Formula; Symmetry; System; Theory; Remark; Result
NbIr; P4/mmm; -1% uniaxial strain along [001]; r²SCAN; -; "N(E) within ~0.2 eV of EF 0.768 states/eV per atom; avg. Fermi velocity vF 6.401 10⁵ m/s; σ (uniaxial, tension positive) -3.611 GPa"
AlYMg2; Fm-3m; -; AM05; -; "N(E) within ~0.2 eV of EF 0.430 states/eV per atom; avg. Fermi velocity vF 5.704 10⁵ m/s"
InMn2Rh3; P4/mmm, No. 123; +1.6% [001] uniaxial strain; PBEsol+SOC; -; "N(E) within ~0.2 eV of EF 0.631 states/eV per atom; maximum site-projected spin moment 3.418 μ_B; magnitude of the largest atomic orbital magnetic moment 0.028 μ_B"
CaCd; Fd-3m, No. 227; -; PBEsol; -; "N(E) within ~0.2 eV of EF 0.166 states/eV per atom; avg. Fermi velocity vF 5.015 10⁵ m/s; energy per atom referenced to the Pnma structure 55.43 meV atom⁻¹"
PbGeTe6; P4/mmm, No. 123; ε_biax = +2.4% in the (110) plane; HSE06; -; N(E) within ~0.2 eV of EF 0.319 states/eV per atom
Hf3S4Te2; P-3m1, No. 164; -; MS-PBEl; -; N(E) within ~0.2 eV of EF 0.233 states/eV per atom
CsInTe; Cmcm, No. 63; -; PBEsol; -; N(E) within ~0.2 eV of EF 0.087 states/eV per atom
C15 ZrCo2; Fd-3m, No. 227; -; BLYP; -; N(E) within ~0.2 eV of EF 1.237 states/eV per atom
W2TiSe6; P-6m2, No. 187; in the unit cell of W2TiS6; LAK; -; N(E) within ~0.2 eV of EF 0.131 states/eV per atom
Ni5Co2Sn; I4/mmm, No. 139; 10 GPa; r²SCAN; -; "N(E) within ~0.2 eV of EF 0.750 states/eV per atom; spin polarization ratio near the Fermi energy -53.86 %; maximum site-projected spin moment 1.989 μ_B"
NiCu3Ru5; Imm2, No. 44; ε_biax = +1% in the (001) plane; BEEF-vdW; -; N(E) within ~0.2 eV of EF 1.005 states/eV per atom
Zr5Se4; I4/m, No. 87; -; TM; -; N(E) within ~0.2 eV of EF 0.638 states/eV per atom
Pt3AgIn2; P4/mmm, No. 123; -; MS2; -; N(E) within ~0.2 eV of EF 0.404 states/eV per atom
Pd; Fm-3m; +0.75% biaxial strain in the (111) plane; LAK; -; "N(E) within ~0.2 eV of EF 2.349 states/eV per atom; avg. Fermi velocity vF 2.572 10⁵ m/s; E(ε) − E(0) 1.062 meV atom⁻¹; mean biaxial stress (tension positive) 1.280 GPa"
V2TeSe6; P-31m, No. 162; -; r2SCAN+D3(BJ); -; "N(E) within ~0.2 eV of EF 0.988 states/eV per atom; spin polarization ratio near the Fermi energy 84.92 %; maximum site-projected spin moment 1.586 μ_B"
Rh8Ge; I4/mmm, No. 139; -; HSE06; -; N(E) within ~0.2 eV of EF 1.086 states/eV per atom
Ti4CrC2N3; R3m; -; r²SCAN; -; "N(E) within ~0.2 eV of EF 0.222 states/eV per atom; spin polarization ratio near the Fermi energy -26.92 %; maximum site-projected spin moment 2.522 μ_B"
Co3AgCu4; Cm, No. 8; applied [100]–[010] shear of +1.12%; r²SCAN; -; "N(E) within ~0.2 eV of EF 0.506 states/eV per atom; spin polarization ratio near the Fermi energy -44.41 %; maximum site-projected spin moment 1.954 μ_B; E(ε) − E(0) 0.123 meV atom⁻¹; τ_shear 0.294 GPa"
Ru3RhCo6; P3m1, No. 156; -; r²SCAN; -; "N(E) within ~0.2 eV of EF 0.936 states/eV per atom; spin polarization ratio near the Fermi energy -19.18 %; maximum site-projected spin moment 2.018 μ_B"
zinc nitride; Fmmm, No. 69; -3.6% strain along [001], no Poisson relaxation; MGGAC; -; N(E) within ~0.2 eV of EF 0.047 states/eV per atom
Fe2PdMn6; C2/m, No. 12; ε_biax = +1.6% in the (001) plane; r²SCAN; "not the ground state; doubtful"; "N(E) within ~0.2 eV of EF 0.769 states/eV per atom; spin polarization ratio near the Fermi energy -10.45 %; maximum site-projected spin moment 3.262 μ_B"
CuInOTe; P4/nmm; -; r²SCAN; -; N(E) within ~0.2 eV of EF 0.332 states/eV per atom
TlCuO2; P6_3/mmc, No. 194; ε_biax = -1.5% in the (0001) plane; PBEsol; doubtful: the average over energy may be far from the value at the Fermi level itself, and can even change the other way; N(E) within ~0.2 eV of EF 0.656 states/eV per atom
HfPd3; Pm-3m; -; r²SCAN; -; "N(E) within ~0.2 eV of EF 0.179 states/eV per atom; avg. Fermi velocity vF 3.738 10⁵ m/s"